Simulation summary

Formula & System & Method & Remark & Peak total electron-impact ionization cross section [Å²] & Electron energy at the peak of the ionization cross section [eV] \\
\hline
gaseous ZnH(tBu) & name: (tert-butyl)hydridozinc & binary-encounter-Bethe (BEB) theory on Hartree-Fock orbitals with an ωB97M-V threshold & not checked against measurements & 14.1 & 75 \\
gaseous ZnHI & name: hydridoiodozinc & binary-encounter-Bethe (BEB) theory on Hartree-Fock orbitals with an ωB97M-V threshold & not checked against measurements & 8.71 & 57 \\